* cation-deficient wurtzite AlN with 6.25% of cation sites vacant to compensate Hf on 18.8% of cation sites, stress-free, one Al$_{36}$Hf$_{9}$N$_{48}$ SQS, homogeneous ferroelectric reversal along the path through the layered-hexagonal nonpolar reference: HSE06 on r²SCAN+rVV10 geometries calculated band gap (at the transition state) 3.19 eV
* 5-layer MoS$_{2}$ slab with the stacking sequence AbA-BcB-AbA-BaB-AbA, stacking written from the bottom layer up, anion sites capitalized: rev-vdW-DF2 with spin-orbit coupling (remark: not checked against measurements) calculated band gap 0.92 eV
* polar orthorhombic (Pca21) Hf0.5Zr0.5O2 with Si on 6.25% of the cation sites and uncompensated vacancies on 1.56% of the O sites, stress-free, one quasi-random Hf15Zr15Si2O63 cell: GGA-PBEsol (remark: not checked against measurements) calculated band gap (counting any defect levels) 2.52 eV
* lanthanum- and yttrium-doped Pca2_1 Hf$_{0.5}$Zr$_{0.5}$O$_{2}$ with the two dopants on 3.12% and 3.12% of the cation sites respectively and 1.56% of the O sites vacant for charge compensation, zero external stress, single Hf$_{15}$Zr$_{15}$LaYO$_{63}$ SQS cell, lowest-lying free (unconstrained) switching path found, 32-f.u. cell: HSE06 on r²SCAN+rVV10 geometries calculated band gap (at the transition state) 5.51 eV
* vacancy-compensated Al-doped Pca2₁ Hf$_{0.5}$Zr$_{0.5}$O$_{2}$, Al on 6.25% of cation sites and vacancies on 1.56% of O sites, σ = 0, one Hf$_{15}$Zr$_{15}$Al$_{2}$O$_{63}$ SQS supercell, coherent polarization reversal with polar/spacer layer exchange: HSE06 on r²SCAN+rVV10 geometries calculated band gap (at the transition state) 5.27 eV
* layered hexagonal (held flat) AlN, clamped to the wurtzite phase's (0001) plane at -3% biaxial strain: HSE06 on r²SCAN+rVV10 geometries (remark: this method missed its lab check) calculated band gap 5.17 eV
* w-AlN:Sc with Sc at 25% of cation sites, located in every other (0001) cation plane, Al$_{36}$Sc$_{12}$N$_{48}$ cell relaxed to zero stress, P reversal in 48 f.u., lowest-energy path obtained with no constraints imposed: HSE06 on r²SCAN+rVV10 geometries calculated band gap (at the transition state) 4.23 eV
* cation-deficient wurtzite AlN with 2.08% of cation sites vacant to compensate Si on 6.25% of cation sites, (0001)-oriented film at 0% biaxial strain, single Al$_{44}$Si$_{3}$N$_{48}$ special quasirandom structure: r²SCAN (remark: the same calculation in HSE06 missed its lab check) calculated band gap (counting any defect levels) 3.27 eV
* tetragonal (P42/nmc) HfO$_{2}$:V,N with V at a cation-site fraction of 3.12% and N at an anion-site fraction of 1.56%, zero pressure, one Hf$_{31}$VO$_{63}$N SQS: HSE (remark: not checked against measurements; the tetragonal cell is distorted, and is tetragonal only on average) calculated band gap (counting any defect levels) 4.23 eV
* polar orthorhombic (Pca21) Hf0.5Zr0.5O2 with Ga on 6.25% of the cation sites and compensating vacancies on 1.56% of the O sites, (001) film at -2% biaxial strain, one quasi-random Hf15Zr15Ga2O63 cell, uniform polarization reversal with the polar and spacer layers swapping roles: HSE06 on r²SCAN+rVV10 geometries calculated band gap (at the transition state) 5.18 eV
* vacancy-compensated Ca-doped Pca2₁ HfO$_{2}$, Ca on 3.12% of cation sites and vacancies on 1.56% of O sites, (001) thin film, -3% epitaxial strain, one Hf$_{31}$CaO$_{63}$ SQS supercell, lowest unconstrained path found for ferroelectric switching of 32 f.u.: HSE06 on r²SCAN+rVV10 geometries calculated band gap (at the transition state) 5.37 eV
* vacancy-compensated Ba-doped Pca2₁ ZrO$_{2}$, Ba on 6.25% of cation sites and vacancies on 3.12% of O sites, (001)-oriented film at -2% biaxial strain, single Zr$_{30}$Ba$_{2}$O$_{62}$ special quasirandom structure: r²SCAN+rVV10 (remark: not checked against measurements) calculated band gap (counting any defect levels) 4.15 eV
* a bilayer of H-WSTe (S-W-Te from the bottom) on WSe2 in AbA CbC stacking, sites lettered from the bottom, anions in capitals, strained to a common lattice: optB86b-vdW (remark: not checked against measurements) calculated band gap 0.61 eV
* Ca-doped m-ZrO$_{2}$ (P21/c), 3.12 cat% Ca, with 1.56% compensating O vacancies, polar-phase (111) in-plane lattice, ε$_{∥}$ = +3%, this phase in its lowest-energy epitaxial orientation, single quasirandom Zr$_{31}$CaO$_{63}$ supercell: HSE06 on r²SCAN+rVV10 geometries (remark: not checked against measurements) calculated band gap (counting any defect levels) 5.13 eV
* Al-doped m-Hf$_{0.75}$Zr$_{0.25}$O$_{2}$ (P21/c), 12.5 cat% Al, with 3.12% compensating O vacancies, zero pressure, one Hf$_{21}$Zr$_{7}$Al$_{4}$O$_{62}$ SQS: HSE (remark: not checked against measurements) calculated band gap (counting any defect levels) 5.57 eV
* monoclinic (P21/c) HfO2 with In on 6.25% of the cation sites and compensating vacancies on 1.56% of the O sites, clamped to the polar phase's (111) plane at +2% biaxial strain, in its own lowest orientation, one quasi-random Hf30In2O63 cell: HSE06 on r²SCAN+rVV10 geometries (remark: not checked against measurements) calculated band gap (counting any defect levels) 4.83 eV
* Sr$_{3}$Ti$_{2}$O$_{7}$ in the Ruddlesden-Popper structure, (001) film clamped to the lattice of SrMoO3, space group Fmm2: DD-PBE0 on r²SCAN+rVV10 geometries (remark: not checked against measurements; functionals give different space groups) calculated band gap 3.70 eV
* polar orthorhombic (Pca21) HfO2 with Nd on 6.25% of the cation sites and compensating vacancies on 1.56% of the O sites, (111) film at -2% biaxial strain, one quasi-random Hf30Nd2O63 cell: GGA-PBEsol (remark: not checked against measurements; 4f levels left out) calculated band gap (counting any defect levels) 3.73 eV
* (31$\bar{4}$0)-oriented 180° domain wall in InN with the wurtzite structure, IDB* with kinks 3.5 u.c. apart, migration step = shift of the existing kinks, -2% biaxial strain ⊥ c: HSE06 on r²SCAN+rVV10 geometries (remark: not checked against measurements; small changes of the gap are unreliable) calculated band gap (of a single domain, on the supercell's k-mesh) 0.71 eV, calculated band gap (with the walls, on the supercell's k-mesh) 0.76 eV, valence band maximum relative to that of a single domain 0.00 eV, CBM shift with respect to the single domain 0.05 eV
* monoclinic Hf$_{0.5}$Zr$_{0.5}$O$_{2}$ (P21/c) alloyed with Ce at 6.25% of the metal sites, polar-phase (111) in-plane lattice, ε$_{∥}$ = -1%, this phase in its lowest-energy epitaxial orientation, single quasirandom Hf$_{15}$Zr$_{15}$Ce$_{2}$O$_{64}$ supercell: HSE06 on r²SCAN+rVV10 geometries (remark: not checked against measurements; the monoclinic phase is strongly distorted) calculated band gap (counting any defect levels) 4.14 eV
* Ge-doped monoclinic ZrO$_{2}$ (P21/c) with 12.5% of the cations substituted and the dopants clustered on neighboring sites, Zr$_{28}$Ge$_{4}$O$_{64}$ supercell, cell shape and volume relaxed to zero stress: HSE (remark: not checked against measurements) calculated band gap (counting any defect levels) 5.15 eV
* polar orthorhombic (Pca21) Hf0.5Zr0.5O2 with Ge on 6.25% of the cation sites, (111) film at +2% biaxial strain, one quasi-random Hf15Zr15Ge2O64 cell: LDA (remark: not checked against measurements) calculated band gap (counting any defect levels) 3.79 eV
* polar o-ZrO$_{2}$ with 12.5% of the cations replaced by Ti, stress-free, one Zr$_{28}$Ti$_{4}$O$_{64}$ SQS, homogeneous ferroelectric reversal, oxygen shifting across the cation planes via the Pbcm phase: HSE06 on r²SCAN+rVV10 geometries calculated band gap (at the transition state) 4.67 eV
* In/Ta co-substituted Pca2₁ HfO$_{2}$ (In on 3.12% of cation sites, Ta on 3.12% of cation sites), zero pressure, one Hf$_{30}$InTaO$_{64}$ SQS: HSE06 on r²SCAN+rVV10 geometries (remark: not checked against measurements) calculated band gap (counting any defect levels) 5.37 eV